Calculated properties

According to ωB97M-V//ωB97X-D3(BJ), the gas-phase dissociation AlMe(NMe2)2⁻ → Al(NMe2)2 + CH3⁻ (remark: not checked against measurements; the ion is at best metastable) has a reaction energy for dissociation at 0 K of 3.34 eV.

At the ωB97M-V//ωB97X-D3(BJ) level, the gas-phase dissociation WH6⁻ → WH5 + H⁻ (remark: not checked against measurements) shows a reaction energy for dissociation at 0 K of 3.51 eV.

According to ωB97M-V//ωB97X-D3(BJ), the gas-phase dissociation BiPh⁻ → Bi⁻ + Ph (remark: not checked against measurements) has a reaction energy for dissociation at 0 K of 2.54 eV.

At the ωB97M-V//ωB97X-D3(BJ) level, the gas-phase dissociation CF3CH2OCF2CHF2⁻ (in loosely held pieces) → CHF2CFOCH2CF3⁻ (as loosely held pieces) + F (parent molecule: 1,1,2,2-tetrafluoroethyl 2,2,2-trifluoroethyl ether) (remark: not checked against measurements) shows a reaction energy for dissociation at 0 K of 2.76 eV.

At the ωB97M-V//ωB97X-D3(BJ) level, the gas-phase dissociation HfCpMe⁻ → HfMe + Cp⁻ (remark: not checked against measurements) shows a reaction energy for dissociation at 0 K of 2.92 eV.

At the ωB97M-V//ωB97X-D3(BJ) level, the gas-phase dissociation MoO2Cl(NEt2)⁺ → MoO2(NEt2)⁺ + Cl (remark: not checked against measurements; the ion is at best metastable) shows a reaction energy for dissociation at 0 K of 3.40 eV.

According to ωB97M-V//ωB97X-D3(BJ), gas-phase decomposition of the AsH2(SiH3)⁻ anion to SiH3⁻ and neutral AsH2 (remark: not checked against measurements; the ion is at best metastable) has a reaction energy for dissociation at 0 K of 0.87 eV.

According to ωB97M-V//ωB97X-D3(BJ), TaF⁺ formation via neutral loss of NH2 from TaF(NH2)⁺ in the gas phase (remark: not checked against measurements; a ground state's spin is unsure) has a reaction energy for dissociation at 0 K of 4.91 eV.